F-substituted anatase TiO₂(001), with 10.9 O/nm² of the initially bare surface replaced by 2 F per O (1.28 nm² cell) was studied in HSE06//r2SCAN+rVV10 (remark: a rebuilt layer, which a real surface needn't reach; the starting surface has a lower form), where its highest occupied level of the slab's upper half (relative to vacuum) equals -10.40 eV and its lowest unoccupied level of the slab's upper half (relative to vacuum) equals -6.48 eV.
Within r2SCAN+rVV10, Si(111)(2×2) + 7.8 Cl/nm², adsorbed on the bare adatom–rest-atom surface (1.53 nm² cell) (remark: a rebuilt layer, which a real surface needn't reach; this method missed its lab check on level shifts) is found to have a highest occupied level of the slab's upper half (relative to vacuum) of -5.94 eV and a lowest unoccupied level of the slab's upper half (relative to vacuum) of -4.72 eV.
AlN(101̄0) with one NH₂ on each top Al and one H on each top N, after 6.5 NH₂ per nm² are replaced by Br (0.93 nm² cell) was studied in r2SCAN+rVV10, where its highest occupied level of the slab's upper half (relative to vacuum) equals -6.22 eV and its lowest unoccupied level of the slab's upper half (relative to vacuum) equals -2.89 eV.
Ge(111) with top-site H termination (one H per top Ge atom) and 4.8 Cl per nm² substituted for H (1.25 nm² cell) was studied in HSE06//r2SCAN+rVV10 (remark: r2SCAN+rVV10 missed its lab check on level shifts), where its highest occupied level of the slab's upper half (relative to vacuum) equals -6.09 eV and its lowest unoccupied level of the slab's upper half (relative to vacuum) equals -4.96 eV.
Within HSE06//r2SCAN+rVV10, the GaAs(110) surface carrying 8.9 adsorbed chlorine atoms per nm², with no adsorbates beforehand (1.35 nm² cell) (remark: a rebuilt layer, which a real surface needn't reach; r2SCAN+rVV10 missed its lab check on level shifts) is found to have a highest occupied level of the slab's upper half (relative to vacuum) of -7.24 eV and a lowest unoccupied level of the slab's upper half (relative to vacuum) of -4.85 eV.
diamond(100)-2×1 with two H per dimer (one per atom) and an adsorbed HF coverage of 2.0 nm⁻² (1.01 nm² cell) was studied in HSE06//r2SCAN+rVV10 (remark: a rebuilt layer, which a real surface needn't reach; r2SCAN+rVV10 missed its lab check on level shifts), where its highest occupied level of the slab's upper half (relative to vacuum) equals -5.66 eV and its lowest unoccupied level of the slab's upper half (relative to vacuum) equals -0.82 eV.
Within r2SCAN+rVV10, 4H-SiC(112̄0), originally bare, with an adsorbed HF density of 7.5 nm⁻² (1.07 nm² cell) (remark: this method missed its lab check on level shifts) is found to have a highest occupied level of the slab's upper half (relative to vacuum) of -6.82 eV and a lowest unoccupied level of the slab's upper half (relative to vacuum) of -3.36 eV.
Within HSE06//r2SCAN+rVV10, the previously bare (111) facet of bixbyite-phase In₂O₃ on which O atoms at an areal density of 3.4 nm⁻² have each been replaced with 2 F (1.78 nm² cell) is found to have a highest occupied level of the slab's upper half (relative to vacuum) of -8.25 eV and a lowest unoccupied level of the slab's upper half (relative to vacuum) of -5.43 eV.
hydroxylated monoclinic ZrO2(001), with 7.5 bridging OH per nm², after replacing 5.6 OH per nm² by Br (1.07 nm² cell) was studied in HSE06//r2SCAN+rVV10, where its highest occupied level of the slab's upper half (relative to vacuum) equals -7.71 eV and its lowest unoccupied level of the slab's upper half (relative to vacuum) equals -3.93 eV.
the hydroxylated, reconstructed SrO-terminated (001) surface of tetragonal SrTiO₃, with OH bridging two Sr and lattice OH, after replacing 0.8 OH per nm² by Br (1.21 nm² cell) was studied in r2SCAN+rVV10, where its highest occupied level of the slab's upper half (relative to vacuum) equals -5.79 eV and its lowest unoccupied level of the slab's upper half (relative to vacuum) equals -3.22 eV.
initially bare α-Al₂O₃(11̄02) with 1.6 × 10¹⁴ O atoms/cm² each replaced by 2 Cl (1.22 nm² cell) was studied in HSE06//r2SCAN+rVV10 (remark: a rebuilt layer, which a real surface needn't reach), where its highest occupied level of the slab's upper half (relative to vacuum) equals -8.35 eV and its lowest unoccupied level of the slab's upper half (relative to vacuum) equals -2.20 eV.
GaN(10-10), with one F on each top Ga and one H on each top N (0.99 nm² cell) was studied in HSE06//r2SCAN+rVV10, where its highest occupied level of the slab's upper half (relative to vacuum) equals -8.68 eV and its lowest unoccupied level of the slab's upper half (relative to vacuum) equals -4.83 eV.